compound  symmetry  case  theory  remark  E_surf [J/m²]
Gd3Ni6In2  Im-3m, cubic  (310) surface  r²SCAN  -  1.34
W3GaAl3Ge2  C2, monoclinic  (110) surface  r²SCAN  -  1.96
Hf5Ge3  P63/mcm, hexagonal  (11-22) surface  GGA-PBEsol  -  1.98
rock-salt magnesium telluride  -  (311) surface  r²SCAN  perhaps lowered by a distortion  0.39
CeZnGeO  P4/nmm, tetragonal  (103) surface  r²SCAN  -  0.94
pyrite-type zinc diselenide  -  (511) surface  r2SCAN+rVV10  may be polar  0.52
SrRuO4  I41/a, tetragonal  (001) surface  r²SCAN  -  0.44
nickel aluminate (NiAl2O4)  Imma, orthorhombic  (103) surface  r²SCAN  -  1.95
LiWO3  R3c, rhombohedral  (11-20) surface  r²SCAN  -  1.46
molybdenum digermanide (MoGe2)  P6222, hexagonal  (10-11) surface  r²SCAN  -  1.32
Ir7Pt  Fm-3m, cubic  (111) surface  r²SCAN  -  2.36
Mn5Sn7  I4mm, tetragonal  (100) surface  r²SCAN  -  0.74